Simulation summary

PBEsol gives a Ge-for-In substitution in La2Sc2In2O (I4/mmm, No. 139) (1 in 10) a density of electronic states g(E) within roughly 0.4 eV on either side of the Fermi level of 0.710 states/eV per atom.
r2SCAN predicts that a neutral Ni interstitial in Y3PdNiCuAl3 (P3, No. 143) (27-atom cell) has a density of electronic states g(E) within roughly 0.4 eV on either side of the Fermi level of 0.604 states/eV per atom.
HSE06 predicts that Rh5Ga2Ge (Pbam, No. 55) has a density of electronic states g(E) within roughly 0.4 eV on either side of the Fermi level of 0.367 states/eV per atom.
HSE06 predicts that Ti8C2N3 (C2/m, No. 12) has a density of electronic states g(E) within roughly 0.4 eV on either side of the Fermi level of 0.392 states/eV per atom.
vdW-DF-cx predicts that W5Mo7 (P2/m, No. 10) has a density of electronic states g(E) within roughly 0.4 eV on either side of the Fermi level of 0.589 states/eV per atom.
r²SCAN+SOC predicts that an As-for-P substitution (3-fold site) in Mg3Cu2Zn2P4 (P-3m1, No. 164) (1 in 12) has a density of electronic states g(E) within roughly 0.4 eV on either side of the Fermi level of 0.050 states/eV per atom.
r2SCAN predicts that AlPtPd2 (C2/m, No. 12) has a density of electronic states g(E) within roughly 0.4 eV on either side of the Fermi level of 0.695 states/eV per atom, a modulus of rigidity (Hill average) of 66.62 GPa, an E_Hill of 180.2 GPa, a Poisson's ratio (Hill) of 0.352, a vL (polycrystal) of 4.855 km s⁻¹ and a transverse acoustic velocity vT in polycrystalline form of 2.318 km s⁻¹.
PBEsol gives neutral H in an interstitial position in BaMg2Ag4 (I4/mmm, No. 139) (28-atom cell) a density of electronic states g(E) within roughly 0.4 eV on either side of the Fermi level of 0.375 states/eV per atom.
vdW-DF2 gives Sr4RhPt (C2/c, No. 15) a density of electronic states g(E) within roughly 0.4 eV on either side of the Fermi level of 0.475 states/eV per atom.
r2SCAN predicts that an Au-for-Zn substitution in Ti2TaZn6 (P6/mmm, No. 191) (1 in 18) has a density of electronic states g(E) within roughly 0.4 eV on either side of the Fermi level of 0.621 states/eV per atom.
GAM gives a Zn-for-In substitution in Rh2PtIn (P4/mmm, No. 123) (1 in 8) a density of electronic states g(E) within roughly 0.4 eV on either side of the Fermi level of 0.976 states/eV per atom.
BEEF-vdW predicts that a neutral Ag vacancy (site 4 of 5) in Ag5Cu4 (I4mm) (36-atom cell) has a density of electronic states g(E) within roughly 0.4 eV on either side of the Fermi level of 0.292 states/eV per atom.
MS0 gives Y4InSe3 (I4/mmm, No. 139) a density of electronic states g(E) within roughly 0.4 eV on either side of the Fermi level of 0.278 states/eV per atom.
HISS gives a neutral Sc antisite on the Co site in Sc2Co3Pt (P6_3/mmc, No. 194) (36-atom cell) a density of electronic states g(E) within roughly 0.4 eV on either side of the Fermi level of 0.381 states/eV per atom, a spin polarization P close to the Fermi level of -5.73 %, a total spin magnetic moment of the cell of 19.9 Bohr magnetons and a largest single-site spin moment (m_max) of 2.032 Bohr magnetons.
rVV10 predicts that Zr2TiSe3Te3 (P3m1, No. 156) (remark: doubtful) has a density of electronic states g(E) within roughly 0.4 eV on either side of the Fermi level of 0.352 states/eV per atom.
PBEsol predicts that Ti4VGe3 (I4/mcm) has a density of electronic states g(E) within roughly 0.4 eV on either side of the Fermi level of 0.876 states/eV per atom.
PBEsol gives an Au-for-Al substitution in CsCl-type ruthenium monoaluminide (1 in 16) a density of electronic states g(E) within roughly 0.4 eV on either side of the Fermi level of 0.793 states/eV per atom.
r2SCAN predicts that Sn6SiGe3 (Imm2) has a density of electronic states g(E) within roughly 0.4 eV on either side of the Fermi level of 0.095 states/eV per atom, a modulus of rigidity (Hill average) of 31.33 GPa, an E_Hill of 78.29 GPa, an enthalpy of mixing ΔH_mix from the Imma end members Sn3Si2 and Sn3Ge2 of 2.545 meV atom⁻¹, a Poisson's ratio (Hill) of 0.249 and a theoretical Vickers hardness (Hv, empirical model) of 4.731 GPa.
r2SCAN predicts that Ca6Mg3Cu11AuGa9 (C222) has a density of electronic states g(E) within roughly 0.4 eV on either side of the Fermi level of 0.442 states/eV per atom.
mBEEF predicts that a neutral Ba vacancy (site 1 of 2) in Ba3Ti2MoO9 (P-3m1) (30-atom cell) has a density of electronic states g(E) within roughly 0.4 eV on either side of the Fermi level of 0.253 states/eV per atom.
LDA gives Zn8InGa3Mg4 (P-1, No. 2) a density of electronic states g(E) within roughly 0.4 eV on either side of the Fermi level of 0.325 states/eV per atom.
HSE06 predicts that Ca2RhNi3Sb4 (P-4m2) has a density of electronic states g(E) within roughly 0.4 eV on either side of the Fermi level of 0.440 states/eV per atom.
PBEsol gives an Os-for-Fe substitution (site 2 of 4) in Fe13Ge3 (Pm-3m, No. 221) (1 in 26) a density of electronic states g(E) within roughly 0.4 eV on either side of the Fermi level of 0.938 states/eV per atom, a spin polarization P close to the Fermi level of 4.74 %, a total spin magnetic moment of the cell of 44.79 Bohr magnetons and a largest single-site spin moment (m_max) of 2.495 Bohr magnetons.
optB88-vdW gives filled skutterudite ThPt4Ge12 a density of electronic states g(E) within roughly 0.4 eV on either side of the Fermi level of 0.451 states/eV per atom.